Calculated properties

crystal, space group, method, remark, result
film of TiC(100) on MnTe(11-20), -, r2SCAN+rVV10, this method failed a lab check: work of separation, work of separation 0.995 J/m²
P63/mmc MoTe2(0001) on R-3m RbLaO2(0001), -, r2SCAN+rVV10, -, work of separation 0.323 J/m²; shortest distance across 3.84 Å; interface dipole 2.69 eV
film of Ti(10-11) on Cu2ZnSiTe4(103), -, r2SCAN+rVV10, -, shortest distance across 2.53 Å; interface dipole -1.32 eV
film of NaCl(110) on KAs(001), -, r2SCAN+rVV10, -, work of separation 0.249 J/m²; shortest distance across 3.00 Å; interface dipole 0.442 eV
Fm-3m ThSe(100) on R-3m Al4C3(0001), -, r2SCAN+rVV10, this method failed a lab check: work of separation, work of separation 0.837 J/m²
GdGaO3, Pnma, r²SCAN, -, bulk modulus 196 GPa
film of TiAl3(001) on BiFeO3(11-20), -, r2SCAN+rVV10, this method failed a lab check: work of separation, work of separation 3.03 J/m²
YB6(110)/GdAlO3(100) interface, -, r2SCAN+rVV10 with HSE06 band edges, this method failed a lab check: a barrier's change between two metals on one substrate; 4f levels left out, electron barrier 2.75 eV; hole barrier 4.08 eV
interface of AgSbO3 with KNbO3 grown on SrTiO3(001), -, a dielectric-dependent hybrid with spin–orbit coupling, -, hole barrier from the first layer into the second 0.630 eV; calculated first layer's gap 0.999 eV; calculated second layer's gap 2.98 eV
MgGeP2(001)/WSe2(0001) stack, -, r2SCAN+rVV10 with HSE06 band edges, -, valence offset (film less substrate) -0.161 eV; conduction offset (film less substrate) 0.509 eV
HfSiO4 covered by Sb, -, r²SCAN, a learned potential made the glass, work function of the parted electrode 4.27 eV; unrelaxed work of separation 0.174 J/m²
Mo(100)/PbS(100) interface, -, r2SCAN+rVV10 with HSE06 band edges, this method failed a lab check: a barrier's change between two metals on one substrate, hole barrier 0.138 eV
interface of β-(InxGa1−x)2O3 (x = 0.125) with β-Al0.25In0.5Ga1.25O3 grown on β-In0.25Ga1.75O3(−201), -, a dielectric-dependent hybrid with spin–orbit coupling, this method failed a lab check: barrier for holes, hole barrier from the first layer into the second -0.214 eV
1L-ZrSe3/Ti(0001) interface, -, r2SCAN+rVV10 with HSE06 band edges, "the sheet didn't stay whole; this method failed a lab check: a barrier's change between two contacts, against spectra", electron barrier 0.0961 eV; hole barrier 1.13 eV
Zn4BeS5, I-4m2, r²SCAN, -, density 3.87 g/cm³; energy above competing phases 22 meV/atom; cohesive energy 3.45 eV/atom
Co2Si on AlSb(110), -, r²SCAN, -, interface energy 1.21 J/m²
AlGaAs2(100) [zincblende (110)]/AgInS2(110) stack, -, r2SCAN+rVV10 with HSE06 band edges, -, valence offset (film less substrate) 0.791 eV; conduction offset (film less substrate) 1.09 eV
"film of Pt(100) on cubic GaN(100), lattice match 2", -, r2SCAN+rVV10, -, shortest distance across 2.01 Å; interface dipole -1.49 eV
film of Nd(0001) on Ag2SiS3(10-1), -, r2SCAN+rVV10, this method failed a lab check: work of separation, work of separation 1.98 J/m²
Fm-3m PbS(111) on P63/mmc InSe(0001), -, r2SCAN+rVV10 with HSE06 band edges, -, valence offset (film less substrate) 1.39 eV; conduction offset (film less substrate) 0.707 eV
Ta(100)/AgGaTe2(101) interface, -, r2SCAN+rVV10 with HSE06 band edges, this method failed a lab check: a barrier's change between two metals on one substrate, electron barrier 0.698 eV; hole barrier 0.361 eV
film of Ag(111) on Al5C3N(0001), -, r2SCAN+rVV10, this method failed a lab check: work of separation, work of separation 0.953 J/m²
LuN(100)/InP(110) stack, -, r2SCAN+rVV10 with HSE06 band edges, -, valence offset (film less substrate) 0.415 eV; conduction offset (film less substrate) 0.0966 eV
AlGeTe3, P-31m, an optimally tuned hybrid (PBE-based), -, tuned share of exact exchange at short range 28.8 %; spread of the Wannier function that it's tuned on 3.18 Å²